Q: What does HSE06 hybrid DFT give for TiIrNiZn (I-4m2)?
A: The calculated electronic band gap is 0.0 eV.

Task: estimate the optPBE-vdW result for MgLaGe₂ (P4/mmm).
Answer: cell volume per atom 23 Å³/atom

Q: What does HSE06+BSE give for Li₄Sr₃Ge₂N₆ (C2/m)?
A: The refractive index at 589 nm including excitonic effects is 2.442.

Task: estimate the HSE06+D3(BJ) result for ZnN₆ (P2₁/c) (biaxial ε_∥ = +1%, (001) plane).
Answer: calculated electronic band gap 4.9 eV

Q: What does DFT (PBEsol) give for ScNi₂B₂ (C2/c)?
A: The θ_D from the mean sound velocity is 490.2 K.

Task: estimate the r2SCAN meta-GGA result for SrMg₅Te₆ (C2/m).
Answer: ΔE_f -1.1 eV/atom

Q: What does DFT (PBEsol) give for Y₂ScRh₃Ni₃In₃ (Imm2) (biaxial ε_∥ = +1%, (010) plane)?
A: The cell volume per atom is 17 Å³/atom.

Q: What does r2SCAN meta-GGA give for T2-MgAl₂C₂?
A: The a is 3.369 Å, the length of lattice vector c is 5.773 Å, the mass per unit volume is 2.993 g/cm^3 and the average nearest-neighbour interatomic distance is 2.099 Å.
Experimentally, it has a = 3.377 Å.

Q: What does DFT (PBEsol) give for Zn₃CdSSe₂Te (P1)?
A: The calculated electronic band gap is 0.9 eV.

Q: What does MACE-MPA-0 (machine-learned potential) give for Fe₂Co (I4/mmm) (at a pressure of 4 GPa)?
A: The cell volume per atom is 12 Å³/atom.

Q: What does DFT (PBEsol) give for CsSnH2Br (Cm)?
A: The average electron effective mass is 0.52 m₀.

Task: estimate the DFT (PBEsol) result for Au₄Sn (I4/m).
Answer: ΔE_f -0.1 eV/atom